Computed values

C32H32CuN2O10 (No. 2) by r2SCAN+rVV10 => formation energy from the elements -0.32 eV atom⁻¹
CsCuTcBr6 (No. 149) by r2SCAN+rVV10 => NN Tc–Br separation 2.52 Å, NN Cu–Br separation 2.62 Å, NN Cs–Br separation 3.56 Å
LaScB12 (No. 123) by r2SCAN => number of electrons in occupied 2p states per B atom 2.5, B 2p-band center vs. EF (occupied states) -5.89 eV
LiTl2AgS4 (No. 82) by r2SCAN+rVV10 => electric field gradient Vzz at S -11.1 ×10²¹ V/m², EFG asymmetry (S) 0.65, absolute value of the nuclear quadrupole coupling constant of sulfur 18.6 MHz, highest ν_NQR(S) 9.94 MHz
TiNiP2 (No. 62) by r2SCAN => formation energy from the elements -0.86 eV atom⁻¹
Y2Pt3CuAl4 (No. 115) by r2SCAN => real part of the dielectric function at 633 nm -10, imaginary part of the relative permittivity at 633 nm 12
Ra4Cu2O4IBr (No. 10) by r2SCAN+rVV10 => mean Bader charge on radium atoms 1.56 e, mean Bader charge on copper atoms 0.40 e, mean Bader charge on oxygen atoms -1.36 e, mean Bader charge on iodine atoms -0.77 e, mean Bader charge on bromine atoms -0.83 e
MnFeRuGa (Cm) by r2SCAN => mean Bader charge on manganese atoms 0.56 e, mean Bader charge on iron atoms 0.17 e, mean Bader charge on ruthenium atoms -0.86 e, mean Bader charge on gallium atoms 0.13 e